First-principles data

We ran r²SCAN+D3(BJ)-ATM on BaSn$_{3}$O$_{4}$ in #190 and found that its hole effective mass (harmonic mean over directions) is 0.845 m0.
When ScInZn2Rh2O8 in C2/m is calculated with HSEsol, the hole effective mass (harmonic mean over directions) is 1.650 m0, the polycrystalline shear modulus in the Voigt-Reuss-Hill approximation is 66.26 GPa, the E$_{VRH}$ is 178.1 GPa, the highest Γ-point phonon frequency of the simulation cell is 667.5 cm-1, the mixing energy relative to ScZnRhO$_{4}$ and InZnRhO$_{4}$ in the Imma structure is 3.645 meV atom⁻¹ and the Hill-averaged Poisson ratio is 0.344.
When Li$_{3}$ClI$_{2}$ in #44 is calculated with DFT (LDA), the hole effective mass (harmonic mean over directions) is 1.090 m0.
We ran optB88-vdW on CuIrSiS$_{4}$ in #74 (remark: doubtful) and found that its hole effective mass (harmonic mean over directions) is 0.986 m0.
We ran DFT (LDA) on BeCdSi$_{2}$As$_{4}$ in #82 and found that its hole effective mass (harmonic mean over directions) is 0.195 m0.
We ran DFT (r2SCAN) on AgCd$_{2}$InSe$_{2}$S$_{2}$ in #42 and found that its hole effective mass (harmonic mean over directions) is 0.348 m0.
When CaPbSSe in #160 is calculated with mTASK, the hole effective mass (harmonic mean over directions) is 0.330 m0.
We ran AK13 on Zn2SnGeN4 in I-4 and found that its hole effective mass (harmonic mean over directions) is 0.620 m0.
We ran DFT (r2SCAN) on SnSi5 in P3m1 (remark: doubtful: the gap is so narrow that the bands may be inverted) and found that its hole effective mass (harmonic mean over directions) is 0.195 m0.
When Ca$_{2}$Al$_{2}$S$_{2}$Se$_{3}$ in #164 is calculated with r²SCAN+D3(BJ), the hole effective mass (harmonic mean over directions) is 0.680 m0.
When ordered SiTe$_{0.5}$S$_{1.5}$ in #5 is calculated with DFT (r2SCAN), the hole effective mass (harmonic mean over directions) is 1.685 m0, the highest Γ-point phonon frequency of the simulation cell is 523.7 cm-1 and the mixing energy relative to SiS$_{2}$ and SiTe$_{2}$ in the I-42d structure is 32.13 meV atom⁻¹.
When K$_{2}$H$_{2}$S in #139 is calculated with DFT (r2SCAN), the hole effective mass (harmonic mean over directions) is 2.508 m0.
When GaSc4N5 in I-4 is calculated with DFT (PBEsol), the hole effective mass (harmonic mean over directions) is 2.557 m0, the polycrystalline shear modulus in the Voigt-Reuss-Hill approximation is 45.37 GPa, the E$_{VRH}$ is 123.9 GPa, the stiffness matrix element C11 is 203.0 GPa, the stiffness matrix element C12 is 119.4 GPa and the stiffness matrix element C13 is 138.4 GPa.
When KRbLi$_{2}$I$_{4}$ in #38 is calculated with rSCAN, the hole effective mass (harmonic mean over directions) is 1.040 m0.
When CaMgSbI in #166 is calculated with rVV10, the hole effective mass (harmonic mean over directions) is 0.406 m0, the polycrystalline shear modulus in the Voigt-Reuss-Hill approximation is 13.76 GPa, the E$_{VRH}$ is 34.93 GPa, the stiffness matrix element C11 is 55.15 GPa and the stiffness matrix element C12 is 20.20 GPa.
When SrMgS$_{2}$ in #123 is calculated with WC, the hole effective mass (harmonic mean over directions) is 0.430 m0.
When PbHgSTe in Pmm2 is calculated with DFT (r2SCAN), the hole effective mass (harmonic mean over directions) is 0.802 m0.
When B3PAsSb in Cm is calculated with DFT (PBEsol), the hole effective mass (harmonic mean over directions) is 0.252 m0, the polycrystalline shear modulus in the Voigt-Reuss-Hill approximation is 118.9 GPa, the E$_{VRH}$ is 276.0 GPa, the Hill-averaged Poisson ratio is 0.160 and the Vickers hardness (empirical model) is 17.96 GPa.
When LaY$_{3}$Te$_{4}$F$_{4}$ in #10 is calculated with DFT (PBEsol) (remark: doubtful: the gap is so narrow that the bands may be inverted), the hole effective mass (harmonic mean over directions) is 0.341 m0.
We ran r²SCAN+D3(BJ) on KNaCa$_{2}$Cl$_{2}$Br$_{4}$ in #38 and found that its hole effective mass (harmonic mean over directions) is 1.415 m0 and its highest Γ-point phonon frequency of the simulation cell is 246.5 cm-1.
We ran rMGGAC on KHBr2 in C2/c (remark: doubtful) and found that its hole effective mass (harmonic mean over directions) is 1.477 m0.
When InGaAlSb$_{3}$ in #36 is calculated with DFT (PBEsol) (remark: doubtful: the gap is so narrow that the bands may be inverted), the hole effective mass (harmonic mean over directions) is 0.059 m0.
When Sr$_{2}$BiTaO$_{6}$ in #148 is calculated with DFT (PBEsol), the hole effective mass (harmonic mean over directions) is 0.475 m0, the polycrystalline shear modulus in the Voigt-Reuss-Hill approximation is 39.27 GPa, the E$_{VRH}$ is 107.1 GPa, the stiffness matrix element C11 is 232.3 GPa, the stiffness matrix element C12 is 119.2 GPa and the stiffness matrix element C13 is 78.97 GPa.
We ran DFT (r2SCAN) on SrPbWO$_{6}$ in #149 and found that its hole effective mass (harmonic mean over directions) is 4.721 m0.